Computed values

ωB97X-D3(BJ) run on gaseous Sn(CH3)2(NH2)2 finished: electric dipole magnitude = 0.83 D
harmonic transition-state theory on rev-vdW-DF2 run on reaction SiCl4* → SiCl3* + Cl* on Si-terminated PtSi(011) (axes b < a < c) precovered with 5.7 Cl per nm², 1.58 nm² cell (remark: this method missed its lab check on clean surfaces' barriers; the surface itself rearranges; the barrier may be too high, as the path starts above the reactants' lowest state; the saddle has no imaginary mode on a rigid slab; the layer rearranges into a higher form than its reference, and a lower one may exist; may be too fast, as any rise to the separated fragments isn't counted) finished: log10 k_f(200 °C) in s⁻¹ = -10.4, log10 k_f(300 °C) in s⁻¹ = -6.5, log10 k_f(400 °C) in s⁻¹ = -3.8
HSE06 on r²SCAN geometries run on amorphous In-Ga-Zn oxide (In:Ga:Zn = 2:1:1), O vacancy with one H 2.0 Å away (charge 0; as H on metal; the missing O was bonded to 2 In and 2 Zn; the metals nearest to the vacant site are In at 2.1 Å, In at 2.2 Å, Zn at 2.2 Å, Zn at 2.4 Å and Zn at 3.4 Å) (remark: not checked against measurements; a learned potential made the glass; it may ionize in a larger cell; this form is never the stable one in HSE06) finished: rms EPR linewidth ΔB_rms (whole pattern, In, Ga and H hyperfine structure) = 251.5 mT, standard deviation of the full EPR spectrum due to In, Ga and H hyperfine splittings excluding the largest-contributing nucleus = 71.1 mT, participation ratio (PR) of the spin density as a fraction of a roughly 170-atom cell = 0.072
r²SCAN+rVV10//rev-vdW-DF2 run on SiH3SiH2 adsorbed on Si-terminated NbSi2(10-12) precovered with 3.9 N(CH3)2 per nm², 1.53 nm² cell (remark: the same calculation in rev-vdW-DF2 missed its lab check on clean surfaces; the surface itself rearranges; the layer rearranges into a higher form than its reference, and a lower one may exist; an adsorbed state may be short-lived) finished: formation energy relative to SiH4(g) and H2(g) = -0.99 eV, E_ads − E_ads(clean surface), positive if weaker = 0.54 eV
rev-vdW-DF2 run on 4-layer stack of BN in Ab Ca Ab Ba stacking, sites lettered from the bottom, anions in capitals (remark: not checked against measurements; this method probably binds layers somewhat too strongly) finished: layer-layer binding energy per vdW interface = 21.09 meV Å⁻²
r²SCAN with semicore states run on am-Ga2O3, O atom (bonded to 3 Ga at 1.83 to 2.09 Å), defect-free, quenched sample 8 (remark: such values missed their lab check; a learned potential made the glass) finished: C_Q(¹⁷O) = 5.97 MHz
harmonic transition-state theory on optB88-vdW//rev-vdW-DF2 run on the reaction Ru(dmpd)2* → Ru(CH3C(CH2)CHC(CH2)CH2)(dmpd)* + H* on Ru(10-15) precovered with 5.9 NH per nm², 1.69 nm² cell, dmpd: 2,4-dimethylpentadienyl (remark: the same calculation in rev-vdW-DF2 missed its lab check on clean surfaces' barriers; the layer rearranges into a higher form than its reference, and a lower one may exist; the search may have missed a lower arrangement of the layer; may be too fast, as any rise to the separated fragments isn't counted) finished: log10 k_f(200 °C) in s⁻¹ = 7.6, log10 k_f(300 °C) in s⁻¹ = 8.5, log10 k_f(400 °C) in s⁻¹ = 9.2, log10 of the unblocked reaction probability per gas-surface encounter at 300 °C (no blocking by the layer) = 0.0
r2SCAN run on amorphous indium zinc oxide with an atomic In:Zn ratio of 2:1, O atom (neighbours Zn at 1.93 Å (which has 4 O), Zn at 2.02 Å (4 O), Zn at 2.06 Å (4 O), In at 2.14 Å (5 O)), defect-free, quenched sample 8 (remark: not checked against measurements; a learned potential made the glass) finished: initial-state contribution to the O 1s binding energy shift from the average over O atoms in the defect-free film = 0.45 eV
transition-state theory with Eckart tunneling on ωB97M-V//ωB97X-D3(BJ) run on homogeneous gas-phase protolytic reaction between B(CH3)3 and N2H4 producing B(CH3)2(NHNH2) and CH4 (remark: this method missed its lab check on rates) finished: log₁₀ of the rate coefficient in cm³ molecule⁻¹ s⁻¹ at 100 °C in the high-pressure limit = -26.5, log₁₀ of the rate coefficient in cm³ molecule⁻¹ s⁻¹ at 200 °C in the high-pressure limit = -24.1, log₁₀ of the rate coefficient in cm³ molecule⁻¹ s⁻¹ at 300 °C in the high-pressure limit = -22.4, log₁₀ of the rate coefficient in cm³ molecule⁻¹ s⁻¹ at 400 °C in the high-pressure limit = -21.1
RPBE on rescaled rev-vdW-DF2 geometries run on RhAl(110) slab with one Sc atom substituted at the Rh site 4.3 Å below its Al/Rh-terminated surface (remark: the same calculation in rev-vdW-DF2 missed its lab check on pure metals) finished: E_sub (Sc replacing Rh, solid Sc and Rh as references) = 2.31 eV
r²SCAN+rVV10 run on clean (110) surface of tungsten, surface W atom (bonded to 10 W, and to N of the adsorbate; 0.1 Å above the adsorbate-free surface's top heavy atom; one of 4 alike) beside the adsorbed product of the step Ti(NMe2)3* → Ti(NMe2)2* + NMe2* (earlier: Ti(NMe2)4 dissociates at its bond to NMe2), coverage 0.88 per nm² (remark: the product may have lower forms) finished: shortest W–W bond length = 2.69 Å, largest bond length d(W–W) = 3.18 Å, surface–adsorbate W–N bond length = 2.22 Å
HISS + one-dimensional multiphonon theory with HSE06 coupling run on beta-Si3N4 (No. 176), complex formed by C substituting for Si and Hf substituting for Si, net spin 1 μB at charge +1 and 0 μB at charge 0, in a metastable form at charge +1 (remark: near or past the s-wave limit, so it only shows fast capture; such values missed their lab check badly, and real capture can be far faster) finished: direct nonradiative multiphonon hole capture cross section at T = 300 K, initial charge state 0 = 2.3e-14 cm²
rev-vdW-DF2 run on CH3CHCHC* dissociation into CH3CCHC* + H* on ScSi(010) (Sc/Si termination, c < a < b setting) (remark: this method missed its lab check) finished: forward barrier E_a,fwd, referenced to the adsorbed reactant = 0.75 eV
rev-vdW-DF2 run on COOH adsorbed on Mo(110) precovered with 1.8 CH2CHCHCH2 per nm², 1.12 nm² cell (remark: the layer has a lower arrangement that the search missed) finished: nearest-neighbour O_ads–Mo_surf distance = 2.19 Å, nearest-neighbour C_ads–Mo_surf distance = 2.10 Å, r_max(O–C), adsorbate-internal bonds = 1.42 Å, adsorbate O–H bond length = 0.99 Å
r2SCAN run on amorphous indium gallium zinc oxide with an atomic ratio of In:Ga:Zn = 1:3:2, In atom (bonded to 5 O; 2.65 Å from the defect) at interstitial H (charge -1; as a hydroxyl; nearest metals Zn at 2.4 Å, Ga at 2.4 Å, In at 2.7 Å, Zn at 2.8 Å and Zn at 2.8 Å) (remark: not checked against measurements; a learned potential made the glass; metals trap two of the electrons, and in HSE06 such forms are almost never as stable as charge +1; without the cell's charged background, about 0.2 eV higher per unit of positive charge; with the core hole its sign may differ) finished: initial-state contribution to the In 1s binding energy shift from the average over In atoms in the defect-free film = 0.14 eV, initial-state contribution to the In 1s binding energy shift, referenced to the same atom with no defect present = 0.09 eV
G0W0@ωB97X-D3(BJ)//ωB97X-D3(BJ) run on gaseous ZrMe4, name: tetramethylzirconium (remark: not checked against measurements) finished: binding energy of occupied level 1 counted down from the HOMO, degenerate levels counted once = 9.6 eV, binding energy of occupied level 2 counted down from the HOMO, degenerate levels counted once = 10.1 eV, binding energy of occupied level 3 counted down from the HOMO, degenerate levels counted once = 13.3 eV, binding energy of occupied level 4 counted down from the HOMO, degenerate levels counted once = 13.8 eV, binding energy of occupied level 5 counted down from the HOMO, degenerate levels counted once = 21.3 eV, binding energy of occupied level 6 counted down from the HOMO, degenerate levels counted once = 36.3 eV